Computed values

Si(111) covered with hydrogen except at the reacting site, band of the umbrella of SiH3 bonded to Si (one mode per cell) at the reacting site after the step Si2H6(g) → Si2H5* + H* (at two neighbouring top atoms (bare Si and bare Si)), lateral cell size 1.2 nm² by rev-vdW-DF2 (remark: the product may have lower forms) -> harmonic wavenumber 839 cm-1
amorphous InGaZnO4 surface with OH at an areal density of 6.9 nm⁻², F atom (in a molecule with no bond to the surface; bonded to Xe; accepting an H bond from O; one of 2 alike) of intact adsorbed XeF2, surface coverage 0.86 nm⁻² by PBEsol ΔSCF on r²SCAN+rVV10 geometries (remark: its lab check passed, but had no case like this; one small patch, and a learned potential made the glass; the surface is metastable, as it has a lower form; at best metastable, as a reacted form is lower; less sure, as electrons probably drifted into a level that the hole pulls down; a charge-transfer final state, so the main line may lie higher) -> core-level F 1s binding energy (from the vacuum level of the adsorbate-free surface, calibrated to one measured line) 689.91 eV
amorphous In-Ga oxide (In:Ga = 2:1), O atom (neighbours Ga at 2.08 Å (which has 5 O), In at 2.17 Å (4 O), In at 2.25 Å (5 O), In at 2.32 Å (6 O); 3.05 Å from the defect) at an O vacancy (charge +2; the missing O was bonded to 3 In; nearest metals In at 2.3 Å, In at 2.6 Å, Ga at 2.9 Å, In at 3.3 Å and Ga at 3.4 Å), 1 eV broadening, energy scale calibrated to ZnO's measured peak by LAK with a full core hole on r²SCAN geometries (remark: not checked against measurements; a learned potential made the glass) -> peak cross-section of the O K-edge absorption (1st of 3 peaks) 0.77 Mb, peak cross-section of the O K-edge absorption (2nd of 3 peaks) 0.75 Mb, peak cross-section of the O K-edge absorption (3rd of 3 peaks) 0.81 Mb
monoclinic HfO2, Y–Si defect pair (Y_Hf–Si_Hf), charge 0, spin 1/2, about C1 symmetry, nucleus: Hf with 7 O at 2.01 to 2.27 Å, 2.12 Å from the atom with the most spin by HSE06 hybrid DFT (remark: a lower, rearranged state exists) -> net spin on the atom (in its Voronoi cell) -0.015 electrons, net s spin on the atom (in its PAW sphere) -0.001 electrons, net p spin on the atom (in its PAW sphere) -0.001 electrons, net d spin on the atom (in its PAW sphere) -0.014 electrons
Si2H6(a) → SiH3SiH2(a) + H(a) on the Rh(211) surface with a preadsorbed chlorine density of 5.6 atoms/nm², simulation cell of 1.07 nm² in the surface plane by harmonic transition-state theory on rev-vdW-DF2 (remark: this method missed its lab check on clean surfaces' barriers; the saddle has no imaginary mode on a rigid slab; the saddle is mainly another motion than the bond's breaking) -> log10 of the reaction probability per collision from the gas (300 °C, if the layer doesn't block it) -1.7
aqueous cleavage of the Si-Si bond of Si(OH)2-Si on an edge of a ten-atom cage cut from silicon and capped with H, as on a (100) face (a cluster model of silicon) by acid hydrolysis with H3O⁺, 3 additional explicit water molecules, 1 M etchant, direct pathway without adduct formation by B3LYP-D4/C-PCM (remark: this method missed its lab check; probably too high, as the hydronium must stay beside the bond) -> Gibbs energy rise at 25 °C (between the two points that set ωB97M-V's barrier) 137.5 kJ/mol
4H-SiC, Ti–As defect pair (Ti_Si–As_Si), 4H, charge state 0, S = 1/2, hexagonal and quasi-cubic Si sites, approximately Cs symmetry by PBEsol on HSE06 geometries -> net spin on all the As atoms 0.03 electrons, net spin on all the C atoms 0.17 electrons, net spin on all the Si atoms 0.19 electrons, net spin on all the Ti atoms 0.61 electrons
wurtzite BeO (P63mc), interstitial K by DD-RSH-CAM (remark: a lower state may be missing; the carriers may be the host's own; the guest may have taken a host atom's site; a further charge may be stable; this method missed its lab check) -> lowest stable charge 0.00 e
bixbyite In2O3, Mo–Ga defect pair (Mo_In–Ga_In), charge +3, on the In site with 6 O at 2.13 to 2.23 Å, atom: Ga with 5 O at 1.94 to 2.06 Å, part of the defect by r2SCAN meta-GGA -> Bader charge of Ga (ground state) 1.93 e
zinc blende AlN co-doped with 8.33% Zn and 8.33% Ge on the cation sites, zero stress, one Al40Zn4Ge4N48 special quasirandom structure (SQS) by DFT (PBEsol) (remark: not checked against measurements) -> energy relative to the wurtzite phase 13.6 meV per formula unit
bare Mo(110) surface, band of the C-H stretch of CH2 bonded to C and three Mo (the lower in wavenumber of 2 such; one mode per cell) at the reacting site after the step Et* → CH2=CH2* + H* (earlier: Et is adsorbed alone), lateral cell size 1.1 nm² by r²SCAN+rVV10 (remark: the product may have lower forms) -> mean length of the stretching bonds 1.144 Å, Cartesian force constant between the bond's two atoms (along the bond) 19.0 eV/Å²
fluorinated bixbyite Y2O3(111), with 3.1 F per nm², reaction Y* + 3 F* + Ga(NMe2)3(g) → Y vacancy + YF2(NMe2)(g) + GaF(NMe2)2(g) at a top Y atom (originally bonded to 3 O and 3 F), 1.94 nm² cell by HSE06-D3(BJ)//r²SCAN+rVV10 (remark: r2SCAN+rVV10 missed its lab check on which materials etch) -> overall reaction energy per atom removed 9.18 eV
non-crystalline In-Ga oxide of metal composition In:Ga = 1:1, metal with a share of the trapped electrons at an O vacancy holding one H (charge -1; with two electrons trapped on metals) by HSE06 on r²SCAN geometries (remark: such values missed their lab check, which had only other elements; a learned potential made the glass; some sites may ionize in a larger cell; some sites aren't minima in HSE06; some sites include a lasting rearrangement of the glass; most sites are probably less stable than at charge +1) -> size of the quadrupole coupling C_Q of ¹¹⁵In (mean over the 13 sites where it's bonded to 4 O) 313 MHz, size of the quadrupole coupling C_Q of ¹¹⁵In (mean over the 8 sites where it's bonded to 5 O) 256 MHz
GaN, Mn–Ge defect pair (Mn_Ga–Ge_Ga), most stable configuration of each charge state by HSE06 hybrid DFT (remark: the pair may not be bound; not checked against measurements) -> transition level above the valence band top at a hydrostatic volume change of -1.5% (+2/+1) 0.483 eV, transition level above the valence band top at a hydrostatic volume change of +1.5% (+2/+1) 0.450 eV, transition level above the valence band top at +2% biaxial strain in the (001) plane (+2/+1) 0.308 eV, transition level above the valence band top at -1% strain under uniaxial stress along [100] in the most favourable orientation (+2/+1) 0.456 eV, transition level above the valence band top at +1% strain under uniaxial stress along [100] in the most favourable orientation (+2/+1) 0.454 eV
the gas-phase ligand exchange SiH2I2 + Al(CH3)2Cl → SiHClI2 + AlH(CH3)2 by r²SCAN-D4//ωB97X-D3(BJ) (remark: not checked against measurements) -> reaction enthalpy at 298 K 86.6 kJ/mol
VN (No. 225), under uniaxial tension along [100], all other stress components relaxed by r2SCAN meta-GGA (remark: not checked against measurements; in r2SCAN the structure is unstable, or nearly so, even before it's strained; run without spin, though a magnetic state lies lower at the highest stress; earlier instabilities weren't tested) -> engineering tensile strain at the peak stress 15 %
clausthalite (PbSe), Sb-on-Se substitution by DD-RSH-CAM (remark: this method missed its lab check) -> highest stable charge 0.00 e, lowest stable charge -1 e
Si2H6 adsorbed on Si-terminated NbSi2(10-12) precovered with 16.3 F per nm², simulation cell of 1.53 nm² in the surface plane by rev-vdW-DF2 (remark: the surface itself rearranges; it may split as it lands; the layer has a lower arrangement that the search missed; may include a further rebuilding of the surface) -> net Bader charge on the adsorbate 0.04 e, work function change on adsorption -0.03 eV, highest harmonic wavenumber of the adsorbate 2168 cm-1
HfSiO4 (I41/amd), B on Si's site next to P on Si's site, in its lowest form at each charge by DD-r²SCAN (remark: not checked against measurements) -> relaxation volume (charge 0) -8.6 Å³, slope of the formation energy with tensile biaxial strain in the (001) plane (charge 0) 91 meV/%, slope of the formation energy with tensile strain under uniaxial stress along [100] (charge 0, minimum over orientations) 41 meV/%, slope of the formation energy with tensile strain under uniaxial stress along [100] (charge 0, maximum over orientations) 45 meV/%
α-cristobalite SiO2(101) with 4.9 single silanols per nm², band of the Se-H stretch of SeH bonded to Hf (one mode per cell) at the reacting site after the step O-HfCl3* + H2Se → O-HfCl2(SeH)* + HCl (earlier: HfCl4 binds at O-H and loses Cl as HCl), 1.6 nm² cell by rev-vdW-DF2 (remark: the product may have lower forms) -> mean length of the stretching bonds 1.487 Å
zinc-blende SiGe (F-43m), Ga on Si's site next to Ga on Si's site, an ordered alloy, charge -1, spin 1/2, about C2v symmetry, nucleus: Ge with 3 Si at 2.39 to 2.40 Å and 1 Ga at 2.45 Å, 3.92 Å from the atom with the most spin, mean of 2 alike by HSE06 hybrid DFT (remark: the cell is far too small for this state) -> net spin on the atom (in its Voronoi cell) 0.057 electrons, net s spin on the atom (in its PAW sphere) 0.003 electrons, net p spin on the atom (in its PAW sphere) 0.034 electrons, net d spin on the atom (in its PAW sphere) 0.001 electrons
fluorite CaF2, Er-on-Ca substitution by HSE06 hybrid DFT (remark: this method missed its lab check on levels) -> emission width at 300 K (hole capture at charge 0) 0.82 eV
zircon-type ZrSiO4, vacancy–La defect pair (V_O–La_Zr), most stable configuration of each charge state by r2SCAN meta-GGA (remark: not checked against measurements) -> transition level above valence band (+1/-1) 2.82 eV, pressure coefficient of the transition level's height above the valence band (+1/-1) -4 meV/GPa, pressure coefficient of the transition level's depth below the conduction band (+1/-1) 32 meV/GPa
gas-phase silylation reaction NbCl5 + Si2Cl6 → Nb(SiCl3)Cl4 + SiCl4 by transition-state theory with Eckart tunneling on r²SCAN-D4//ωB97X-D3(BJ) (remark: not checked against measurements) -> log10 of the rate constant in cm³ molecule⁻¹ s⁻¹ (100 °C, high-pressure limit) -40.2, log10 of the rate constant in cm³ molecule⁻¹ s⁻¹ (200 °C, high-pressure limit) -35.0, log10 of the rate constant in cm³ molecule⁻¹ s⁻¹ (300 °C, high-pressure limit) -31.6, log10 of the rate constant in cm³ molecule⁻¹ s⁻¹ (400 °C, high-pressure limit) -29.2